Simulation summary

| Compound | Symmetry | Case | Method | Remark | Result |
|---|---|---|---|---|---|
| karelianite (vanadium sesquioxide) | - | W substituting for vanadium, site fraction 1/16 | PBEsol | - | density of states N(E) averaged over approximately E_F ± 0.4 eV 0.524 states/eV per atom; DOS spin polarization near E_F 16.21 %; net μ_spin per cell 16.13 μ_B; largest atomic spin magnetic moment 1.085 μ_B |
| La2PtPdP2 (lanthanum platinum palladium phosphide) | P-6m2 | S substituting for P (next to 3 Pd), site fraction 1/8 | PBEsol | - | density of states N(E) averaged over approximately E_F ± 0.4 eV 0.499 states/eV per atom |
| NbWRu2O8 (niobium tungsten ruthenium oxide) | Pmmm | neutral Ru vacancy (site 2 of 2), calculated in a cell of 36 atoms | HLE17 | - | density of states N(E) averaged over approximately E_F ± 0.4 eV 0.601 states/eV per atom |
| ScPtGe (scandium platinum germanide) | Pnma | - | LDA | - | density of states N(E) averaged over approximately E_F ± 0.4 eV 0.446 states/eV per atom |
| alpha-SnO | P4/nmm | Mn substituting for Sn, 1 in 16 | r²SCAN | - | density of states N(E) averaged over approximately E_F ± 0.4 eV 0.023 states/eV per atom; DOS spin polarization near E_F -0.07 %; net μ_spin per cell 5 μ_B; largest atomic spin magnetic moment 4.224 μ_B |
| Pd7AuNi4Zn4 intermetallic | Fd-3m | long dopant–dopant distance | r²SCAN | - | density of states N(E) averaged over approximately E_F ± 0.4 eV 0.671 states/eV per atom; DOS spin polarization near E_F -60.21 %; net μ_spin per cell 6.053 μ_B; largest atomic spin magnetic moment 0.792 μ_B |
| CsCl-type CoSi | Pm-3m | W substituting for Co, 12.5% W | TM | - | density of states N(E) averaged over approximately E_F ± 0.4 eV 0.494 states/eV per atom; DOS spin polarization near E_F -25.61 %; net μ_spin per cell 4.498 μ_B; largest atomic spin magnetic moment 0.807 μ_B |
| Cu2Sb-type manganese aluminum germanide | - | Cu substituting for Mn, site fraction 1/8 | TM | - | density of states N(E) averaged over approximately E_F ± 0.4 eV 0.384 states/eV per atom; DOS spin polarization near E_F 0.88 %; net μ_spin per cell 14.2 μ_B; largest atomic spin magnetic moment 2.247 μ_B |
| TaNiPt intermetallic | Pmmn | - | MS-PBEl | - | density of states N(E) averaged over approximately E_F ± 0.4 eV 0.628 states/eV per atom |
| HfZr3N (hafnium zirconium nitride) | Pm-3m | neutral Hf vacancy, calculated in a cell of 40 atoms | SCAN+rVV10 | - | density of states N(E) averaged over approximately E_F ± 0.4 eV 0.802 states/eV per atom |
| Sr3Cu4As4 | P-3m1 | neutral Sr vacancy (site 2 of 2), 33-atom cell | PBEsol | - | density of states N(E) averaged over approximately E_F ± 0.4 eV 0.404 states/eV per atom |
| Hf4GeC2P | P-6m2 | B substituting for C, site fraction 1/8 | r2SCAN+SOC | - | density of states N(E) averaged over approximately E_F ± 0.4 eV 0.292 states/eV per atom |
| Ti2CrIr intermetallic | P4/mmm | Mn substituting for Cr, doped with 12.5% manganese | r²SCAN | - | density of states N(E) averaged over approximately E_F ± 0.4 eV 0.547 states/eV per atom; DOS spin polarization near E_F -65.07 %; largest atomic spin magnetic moment 1.618 μ_B |
| MgLa2Rh4Si3 (magnesium lanthanum rhodium silicide) | P-4m2 | neutral La self-interstitial, calculated in a cell of 30 atoms | LDA | - | density of states N(E) averaged over approximately E_F ± 0.4 eV 0.546 states/eV per atom |
| SrFeCr2O8 (strontium iron chromium oxide) | P-3 | F substituting for O (1-fold site), site fraction 1/24 | PBEsol | doubtful | density of states N(E) averaged over approximately E_F ± 0.4 eV 0.259 states/eV per atom; DOS spin polarization near E_F -96.21 %; net μ_spin per cell 11 μ_B; largest atomic spin magnetic moment 3.354 μ_B |
| MgCdTe2 | P4/mmm | - | PBEsol | - | density of states N(E) averaged over approximately E_F ± 0.4 eV 0.342 states/eV per atom; mixing enthalpy with respect to Fm-3m CdTe and Fm-3m MgTe 10.07 meV atom⁻¹ |